Simulation summary

r2SCAN+rVV10 run on clean W(110) surface, gain peak (mostly the antisymmetric deformation of CH3 bonded to C) in the infrared difference spectrum (after less before, reacting groups only, field normal to the surface, 20 cm-1 line width) of the step Ru(dmbd)(CO)3 → Ru(dmbd)(CO)2* + CO* (dmbd = 2,3-dimethylbutadiene), 1.1 nm² surface cell (remark: such values missed their lab check in r2SCAN+rVV10; the product may have lower forms) finished: harmonic frequency = 1478 cm-1
DFT-HSE06 run on β-Ga2O3 (C2/m), Be on Ga's site next to Ti on Ga's site, charge +1, spin 1/2, on the Ga site with 4 O at a mean 1.84 Å and the Ga site with 6 O at a mean 2.00 Å, about Cs symmetry, nucleus: Ga with 6 O at 1.91 to 2.10 Å, 2.1 Å from the atom with the most spin, mean of 2 alike (remark: the isotropic part lacks core polarization) finished: ⁶⁹Ga principal hyperfine coupling constant (smallest in magnitude) = -46.3 MHz, intermediate-magnitude principal value of the ⁶⁹Ga hyperfine tensor = -46.7 MHz, principal value of A(⁶⁹Ga) with the greatest magnitude = -49.0 MHz
HSE06 on r2SCAN+rVV10 geometries run on wurtzite Al0.67Sc0.33N with Hf on 2.08% of the cation sites and C on 2.08% of the anion sites, stress-free, one quasi-random Al31Sc16HfCN47 cell, lowest unconstrained path found for polarization reversal in 48 formula units finished: theoretical electronic band gap (at the transition state) = 3.2 eV
DFT-r2SCAN run on a-In–Ga–Zn–O with cation ratio In:Ga:Zn = 2:1:3, Zn atom (bonded to 5 O; 3.33 Å from the defect) at an O vacancy holding one H (charge -1; as H on metal; the missing O was bonded to 1 In and 2 Zn; nearest metals Zn at 1.2 Å, In at 1.8 Å, Zn at 2.0 Å, Zn at 3.2 Å and Zn at 3.3 Å) (remark: not checked against measurements; a learned potential made the glass; it may ionize in a larger cell; metals trap two of the electrons, and in HSE06 such forms are almost never as stable as charge +1; without the cell's charged background, about 0.2 eV higher per unit of positive charge; with the core hole its sign may differ) finished: initial-state Zn 1s core-level shift (CLS) from the mean Zn binding energy in the defect-free film = -0.13 eV, initial-state ΔBE(Zn 1s) vs. the same atom without the defect = 0.13 eV
DFT-r2SCAN run on cobalt monoaluminide (Pm-3m, no. 221), constant hydrostatic P = 4 GPa, tension ∥ [100], other σij relaxed, σ and ε referenced to the state under P alone (remark: run without spin, though a magnetic state lies lower at the highest stress) finished: transverse strain along [010] at 1% tensile strain = -0.3 %, transverse strain along [010] at 2.5% tensile strain = -0.7 %, transverse strain along [010] at 5% tensile strain = -1.4 %, transverse strain along [010] at 7.5% tensile strain = -2.2 %, transverse strain along [010] at 10% tensile strain = -2.9 %, transverse strain along [010] at 12.5% tensile strain = -3.6 %
PBEsol on r2SCAN geometries run on interstitial Ni atom in organosilicate glass (SiCOH) with 25% CH2 bridges, energetically preferred site of each cell, arithmetic mean over cells (remark: not checked against measurements; the glass is a bond-switching model) finished: (1+/0) CTL above the VBM = 1.93 eV, (0/1-) CTL above the VBM = 4.24 eV
DFT-r2SCAN run on regular Hf atom (as a self-trapping site) near the interface of HfO2/nitrided SiO2 on Si(001), 3.3 Å into the amorphous HfO2 from interface 3, the second interface of SiO2 with HfO2, at a site bonded to 5 O, Fermi level at the VBM of Si (remark: one site in one model; not checked against measurements) finished: charge-state 0 formation energy measured from the as-built neutral site = 0.00 eV
PBEsol on r2SCAN geometries run on pentatitanium trisilicide (P6_3/mcm, no. 193), Cr diffusing by the vacancy mechanism, Ti-site species + V_Ti pair, chemical-potential range cut off by elemental precipitation or spontaneous vacancies, stability against other compounds not imposed (remark: the same calculation in r2SCAN missed its lab check; diffusion in real samples may be far faster) finished: Q with thermal equilibrium vacancies (Ti-rich limit) = 6.06 eV, Q with thermal equilibrium vacancies (Si-rich limit) = 4.72 eV
HSE06 on r2SCAN geometries run on amorphous In-Ga-Zn oxide (In:Ga:Zn = 4:2:3), In atom (neighbours O at 2.13, 2.17, 2.19, 2.29, 2.35 and 2.44 Å; nearest metal Zn at 3.07 Å; 3.6 Å from the defect) at an O vacancy holding one H (charge 0; as H on metal; the missing O was bonded to 1 In, 1 Ga and 2 Zn; nearest metals Zn at 1.8 Å, Ga at 1.9 Å, Zn at 2.1 Å, In at 2.6 Å and Zn at 3.3 Å) (remark: a learned potential made the glass; it may ionize in a larger cell; this form is never the stable one in HSE06) finished: s-like net spin within the atom's PAW radius = 0.007 electrons, α minus β p-electron population in the atom's PAW sphere = 0.001 electrons, spin-up minus spin-down d occupation in the atom's PAW sphere = 0.000 electrons
PW6B95-D3(BJ)//ωB97X-D3(BJ) run on product complex of the gas-phase reaction Mo(N(CH3)2)4 + cyclo[NHSiH2NHSiH2] → Mo(cyclo[NSiH2NHSiH2])(N(CH3)2)3 + HN(CH3)2, singlet; second reactant: a molecular model of a silazane ring of two Si; surface modeled: silicon nitride (remark: not checked against measurements; a structure keeps a stray imaginary mode) finished: enthalpy change from the free reactants at 298 K = -43.3 kJ/mol
harmonic transition-state theory on RPBE//rev-vdW-DF2 run on reaction Mo(NH3)Cp2* → MoCp2* + NH3* on Mo/N-terminated β-Mo2N(001) (remark: an adsorbate's ring lies on the surface, and has nearly left its metal; the barrier may be far too high, as the path may not begin at the reactant's lowest pose) finished: log10 k_fwd (s⁻¹) at 200 °C = 9.3, log10 k_fwd (s⁻¹) at 300 °C = 9.9, log10 k_fwd (s⁻¹) at 400 °C = 10.3
harmonic transition-state theory on optB88-vdW//rev-vdW-DF2 run on reaction Mo(CH2CHCH2)Cp(CO)2* + O* → Mo(CH2CHCH2)(CO)2* + cyclo[CH(O)CHCHCHCH]* on Mo(110) precovered with 9.1 O per nm², supercell area of 1.75 nm² (remark: the same calculation in rev-vdW-DF2 missed its lab check on clean surfaces' barriers; the layer rearranges into a higher form than its reference, and a lower one may exist; the barrier may be too low, as DFT didn't follow the whole path; only an estimate, as no saddle converged; may be too fast, as any rise to the separated fragments isn't counted) finished: base-10 logarithm of the per-site forward rate constant in s⁻¹ at 200 °C and unit coverages = -21.6, base-10 logarithm of the per-site forward rate constant in s⁻¹ at 300 °C and unit coverages = -15.3, base-10 logarithm of the per-site forward rate constant in s⁻¹ at 400 °C and unit coverages = -10.9
HSE06 on r2SCAN geometries run on β-Si3N4(0001) surface with 6.0 OH/nm² and 6.0 NH/nm², recoil ejection of H from the surface, H recoil perpendicular to and away from the surface, site 0.69 Å below the outermost atom, 1 H–N surface bond, cell area 1.50 nm², 0 K (remark: not checked against measurements) finished: energy to remove a neutral H atom to infinity without relaxation = 4.97 eV
DFT-r2SCAN run on O vacancy with added H near the amorphous SiO2/amorphous InGaZnO4 interface (model 2), a-InGaZnO4 side of interface 1, d = 3.2 Å (remark: one site in one model; the defect moves or rebonds away from this site; an unsure charge correction; a lower structure may be missing; the passivant doesn't stay bonded at the defect; includes a wider rearrangement of the stack; not checked against measurements) finished: Eb(H) at constant q = +2 (vs. free H atom, Eb > 0 means bound) = 1.34 eV, energy required to remove the H atom to a free atom, with the Fermi level at the VBM of amorphous InGaZnO4 = 4.36 eV, dissociation energy for release of a free H atom, EF at midgap of a-InGaZnO4 = 3.60 eV, binding energy Eb referenced to an isolated H atom, positive for a bound state, for the Fermi level at the conduction band minimum of amorphous InGaZnO4 = 2.85 eV
PBE0-D3(BJ)/SMD//B3LYP-D4 run on H3PO4-mediated Al–As bond scission in the AlAs model cluster AlCl2(H2O)-AsH2 in water, 3 further explicit waters, etchant at 1 mol/L, a second alternative to the lowest path found, a path on which the metal first binds the new group (remark: this method missed its lab check; the metal has fewer neighbors than in many solids, so may react far more easily than its film; the metal may hold too few waters; ωB97M-V's barriers on metals are below measured ones) finished: Gibbs energy of activation at 25 °C taken as the largest increase from the reactants or any preceding minimum = 33.2 kJ/mol
r2SCAN+rVV10 run on unsupported (-111) nanosheet comprising 6 cationic layers of m-ZrO2 (P21/c), bare slab, 2 Nd_Zr + 1 V_O per 44 Å² cell, Nd in the 2nd cation layer (remark: not checked against measurements; includes a move of the O vacancy to the surface) finished: solution energy of neodymium for host + hexagonal Nd2O3 → Nd-doped host + monoclinic ZrO2 = 0.316 eV per Nd, change in the vacuum level difference across the slab relative to the undoped slab (surface closer to the dopants minus surface farther away) = -0.16 eV